Calculated properties

HSE06 ΔSCF run on Al2O3 on arsenic-terminated (001) In0.5Ga0.5As, O atom (bonded to 3 Al at 1.77 to 1.87 Å; 2.7 Å from the defect's centre; 2.2 Å into the amorphous Al2O3 from the interface) at an O vacancy with added F (charge +1; 0.9 Å into the amorphous Al2O3 from the interface) in a stack (remark: atoms' shifts narrowly missed their lab check; one small model of the interface; the alloy is an ordered stand-in) finished: O 1s BE shift (reference: mean peak position inside the amorphous Al2O3, defect absent) = 0.94 eV
r2SCAN+rVV10 run on α-cristobalite SiO2(101) with 4.9 single silanols per nm², band of the antisymmetric C-H stretch of CH2 bonded to C and N (2 modes per cell) at the reacting site after the step O-SiMe3* + SiH2(NEt2)2 → O-SiH2(NEt2)* + SiMe3(NEt2) (earlier: SiMe3(NMe2) binds at O-H and loses NMe2 as HNMe2), 1.6 nm² cell (remark: such values missed their lab check in r2SCAN+rVV10; the product may have lower forms) finished: harmonic vibrational frequency of the band's lowest mode = 3056 cm-1, max. harmonic freq. in the band = 3067 cm-1
DFT (LDA) run on ZrO2 + 18.8 at.% Tm (cation basis), orthorhombic Pbca, antipolar, with 4.69% of O sites empty to balance the dopant charge, stress-free, one quasi-random Zr26Tm6O61 cell (remark: not checked against measurements; the polar phase is strongly distorted; a more distorted form of the stress-free antipolar phase is lower) finished: energy relative to the polar orthorhombic Pca2_1 phase = 2.3 meV per formula unit
r2SCAN on r2SCAN+rVV10 geometries run on non-crystalline Zr2Al2O7, one Ne atom, at one cell's bottleneck, in a ring of 4 Al, 1 Zr and 5 O atoms, centred 1.46 Å from the nearest atom of the undisturbed glass, closest contact Ne to O 2.18 Å (remark: not checked against measurements; a learned potential made the glass; bonds of the glass change) finished: activation energy of permeability (peak of the lowest-barrier path across the glass, gas-phase reference) = 2.89 eV, diffusion barrier (highest point on the lowest-barrier path through the glass, relative to the lowest-energy site) = 2.46 eV
hybrid DFT (HSE06) run on orthorhombic SBT [Cmc21], Cr(i) (remark: a lower state may be missing; less sure for a partly filled d or f shell; an unsure finite-size correction; the host's gap is unsure; this method missed its lab check) finished: (6+/5+) charge transition level above the VBM = 0.62 eV, (6+/5+) charge transition level below the CBM = 3.14 eV
DFT (r2SCAN) run on a-InZnO (In:Zn = 5:1), O atom (bonded to 4 In; 3.28 Å from the defect) at an O vacancy holding one H (charge +1; as H on metal; the missing O was bonded to 1 In and 2 Zn; nearest metals Zn at 1.8 Å, Zn at 1.9 Å, In at 2.0 Å, In at 3.2 Å and In at 3.7 Å) (remark: such values missed their lab check; a learned potential made the glass) finished: NQCC C_Q for ¹⁷O = 3.21 MHz, asymmetry parameter η of the electric field gradient tensor = 0.75
optB88-vdW on rev-vdW-DF2 geometries run on bare Cu(111) substrate, ordered monolayer of the alcohol C10H5F17O (R-OH → RO* + ½ H2, R = 1H,1H,2H,2H-perfluorodecyl), 2.6 molecules per nm², 1 per cell (remark: not checked against measurements) finished: average reaction energy per adsorbate (uncoated surface and gas as reference, negative = favourable) = -1.24 eV
hybrid DFT (HSE06) run on all-amorphous Al2O3-on-In3GaZn2O8 stack, In atom (bonded to 5 O at 2.08 to 2.24 Å; 2.5 Å from the defect's centre; 7.0 Å into the amorphous In3GaZn2O8 from the other interface) at an O vacancy with added 2 H (charge +4; 6.8 Å into the amorphous In3GaZn2O8 from the interface) in a stack (remark: one small model of the interface; includes a wider rearrangement of the stack; an unsure alignment; the passivant doesn't stay bonded at the defect; the defect has rebonded away from its first site) finished: IAO partial charge on In in the ground state = 1.19 e
HSE06 on r2SCAN+rVV10 geometries run on wurtzite-structure GaN with 16.7% of its cation sites occupied by In, (0001) film at +3% biaxial strain, one quasi-random Ga40In8N48 cell, uniform polarization reversal through the layered hexagonal structure finished: theoretical band gap (at the transition state) = 2.4 eV
rev-vdW-DF2//r2SCAN+rVV10 run on (100)-oriented HfF4 surface, reaction Hf* + 4 F* + 2 iPrOH(g) → Hf vacancy + HfF2(OiPr)2(g) + 2 HF(g) at a top Hf atom (originally bonded to 6 F), 1.52 nm² cell (remark: r2SCAN+rVV10 missed its lab check on which materials etch) finished: ΔE_overall per atom removed = 3.39 eV
DFT (r2SCAN) run on a-InGaZnO (In:Ga:Zn = 2:3:1), In atom (bonded to 6 O; 3.91 Å from the defect) at interstitial H (charge -1; as H on metal; nearest metals In at 1.7 Å, In at 3.0 Å, Ga at 3.1 Å, Ga at 3.3 Å and Ga at 3.6 Å) (remark: not checked against measurements; a learned potential made the glass; usually not the lowest form at this charge; without the cell's charged background, about 0.2 eV higher per unit of positive charge; with the core hole its sign may differ) finished: initial-state In 1s binding energy relative to the average for indium in the defect-free film = 0.13 eV, ΔE_B(In 1s, initial state) with respect to the same site in the defect-free cell = 0.05 eV
HSE06 on r2SCAN geometries run on a-InGaZnO (In:Ga:Zn = 10:1:1), O atom (bonded to 3 In and 1 Zn; 3.42 Å from the defect) at an O vacancy holding one H (charge -1; as H on metal; the missing O was bonded to 4 In; nearest metals In at 1.7 Å, In at 1.9 Å, In at 2.6 Å, In at 2.6 Å and In at 4.0 Å) (remark: such values missed their lab check; a learned potential made the glass; it may ionize in a larger cell; metals trap two of the electrons, and in HSE06 such forms are almost never as stable as charge +1) finished: NQCC C_Q for ¹⁷O = 3.06 MHz